{"compound": "ScMgZnAl", "space_group": "F-43m, cubic", "method": "r2SCAN", "wavelength (dip in reflectance) [nm]": 620, "reflectance (dip in reflectance) [%]": 46}
{"compound": "Sc2Ni3Rh", "space_group": "R-3m, rhombohedral", "method": "r2SCAN", "mean interband ε2 from 800 to 2500 nm": 48}
{"compound": "YRu2B2", "space_group": "Fddd", "method": "r2SCAN", "colour CIELAB (L*)": 77, "colour CIELAB (a*)": -1, "colour CIELAB (b*)": 5, "colour CIELAB (C*)": 5}
{"compound": "GdSi2", "space_group": "P6/mmm, hexagonal", "method": "r2SCAN", "reflectance (450 nm) [%]": 60, "reflectance (550 nm) [%]": 63, "reflectance (633 nm) [%]": 64, "reflectance (650 nm) [%]": 65}
{"compound": "Cs2PdAt6", "space_group": "Fm-3m, cubic", "method": "r²SCAN+rVV10", "absorption of a small sphere in water (400 to 700 nm) [μm²/μm³]": 17, "absorption of a small sphere in water (700 to 1350 nm) [μm²/μm³]": 15}
{"compound": "Sc6Ni2Ru", "space_group": "Immm, orthorhombic", "method": "r2SCAN", "nearest neighbours (Ni–Ni) [Å]": 2.19, "nearest neighbours (Sc–Ni) [Å]": 2.52, "nearest neighbours (Sc–Ru) [Å]": 2.64}
{"compound": "GdAl22O34", "space_group": "P-1, triclinic", "method": "r2SCAN", "electron density of states mass [m_e]": 19, "effective density of conduction states at 300 K [per cm³]": 2e+21, "distance to the next conduction band of its spin [eV]": 0.05, "hole mass [m_e]": 42, "hole density of states mass [m_e]": 11, "effective density of valence states at 300 K [per cm³]": 9e+20}
{"compound": "SrAu4Ga2Sn", "space_group": "R-3m", "method": "r2SCAN", "nearest neighbours (Au–Ga) [Å]": 2.56, "nearest neighbours (Au–Sn) [Å]": 2.90, "nearest neighbours (Sr–Au) [Å]": 3.28}
{"compound": "La6AlGe2", "space_group": "Immm, orthorhombic", "method": "r2SCAN", "resistivity times mean free path along worst axis [×10⁻¹⁶ Ω m²]": 88.9, "spin polarisation of current [%]": -7}
{"compound": "La2AuSb4", "space_group": "P-4m2", "method": "r²SCAN+rVV10", "wavelength (dip in reflectance) [nm]": 600, "reflectance (dip in reflectance) [%]": 40}
{"compound": "DyZn2", "space_group": "Imma", "method": "r2SCAN", "formation energy [eV per atom]": -0.46}
{"compound": "TlAgUSe4", "space_group": "P-1, triclinic", "method": "r²SCAN+rVV10", "sizes of spin moments (with spin-orbit coupling, U) [μB]": 1.56, "net spin moment (with spin-orbit coupling) [μB per formula unit]": 1.39}
{"compound": "Ba3CaTe2O9", "space_group": "P-3m1, trigonal", "method": "r2SCAN", "remark": "metallic, and in good metals electrons carry most of the heat", "bulk over shear modulus": 1.72, "longitudinal sound speed [km/s]": 5.79, "transverse sound speed [km/s]": 3.32, "mean sound speed [km/s]": 3.68, "Debye temperature [K]": 441, "minimum lattice thermal conductivity [W/(m K)]": 1.1}
{"compound": "Y2NiCoO6", "space_group": "R-3, rhombohedral", "method": "r²SCAN+U", "electron density of states mass [m_e]": 3.2, "effective density of conduction states at 300 K [per cm³]": 1.4e+20, "distance to the next conduction band of its spin [eV]": 0.67, "distance to the conduction bottom of the other spin [eV]": 0.48, "hole mass [m_e]": 0.77, "hole density of states mass [m_e]": 1.6}
{"compound": "Cs3Er2YS6", "space_group": "C2/m, monoclinic", "method": "r²SCAN+rVV10", "formation energy [eV per atom]": -2.18}
{"compound": "Ni2Ir", "space_group": "I4/mmm, tetragonal", "method": "r2SCAN", "states at Fermi level with spin-orbit coupling [per eV per atom]": 1.10, "cohesive energy with spin-orbit coupling [eV/atom]": 5.12}